DFT results

GGA-PBEsol predicts that Tl₄ZrTe₄ (space group C2/m, monoclinic) (remark: doubtful: the gap is so narrow that the bands may be inverted) has a directionally averaged hole effective mass (harmonic mean) of 0.236 mₑ.
r2SCAN meta-GGA gives FeCo₆Ge (space group P-6m2, hexagonal) a lattice constant a of 5.008 Å and a length of lattice vector c of 4.102 Å.
SevenNet-0 (machine-learned potential) gives a neutral oxygen vacancy (VO) (3-fold site) in La₂ScPdO₆ (space group C2/m, monoclinic) (30-atom simulation cell, with respect to the elemental phases) a formation enthalpy of 2.18 eV.
MS-PBEl gives InBiS (space group C2/m, monoclinic) a conduction-band effective mass of 0.14 mₑ.
r2SCAN+SOC predicts that a neutral Se vacancy in Pb7S5Se2 (space group P-1) (28-atom cell) has a theoretical energy of the lowest unoccupied state relative to the highest occupied state of 0.128 eV.
r2SCAN meta-GGA gives the (010) surface of MnB4 (space group Pnnm) (16.0 Å film) (remark: doubtful) a work function φ of 5.74 eV.
MGGAC predicts that a germanium-on-boron substitution (GeB) in BaBOF₃ (space group P2₁/c, monoclinic) (substituted fraction x = 1/8) has a total spin moment m_s of the cell of 1.025 μ_B and a largest local spin magnetic moment μ_spin of 0.368 μ_B.
HSE06 hybrid DFT gives a platinum-on-palladium substitution (PtPd) in α-TiPd (substituted fraction x = 1/16) (remark: doubtful: the cells may differ in a second way, such as a distortion that only some of them made, so their differences needn't come from the stated change) a density of states within about 0.4 eV of the Fermi energy of 0.664 states/eV per atom.
r2SCAN meta-GGA gives the (100) surface of RhNi4Cu4 (space group I4/mmm) (7.6 Å film) a density of states within about 0.2 eV of the Fermi energy of 0.712 states/eV per atom, a DOS spin polarization near E_F of -60.87 % and a largest local spin magnetic moment μ_spin of 0.934 μ_B.
r2SCAN meta-GGA predicts that a calcium-on-magnesium substitution (CaMg) in Mg₂YPt₉ (space group P4/mmm, tetragonal) (substituted fraction x = 1/4) has a lattice constant a of 4.026 Å, a length of lattice vector c of 11.95 Å, an average distance from the dopant site to its 12 nearest neighbors of 2.856 Å and an atomic volume change ΔΩ/Ω_0 of 1.778 %.
MACE-MPA-0 (machine-learned potential) gives RuCo₂GeSi₂ (space group P4mm, tetragonal) a volume per atom of 11.7 Å^3/atom.
r2SCAN meta-GGA predicts that a sodium-on-niobium substitution (NaNb) in cubic perovskite BaNbO₃ (space group Pm-3m, cubic) (substituted fraction x = 1/8) (remark: doubtful) has a density of states within about 0.4 eV of the Fermi energy of 0.186 states/eV per atom.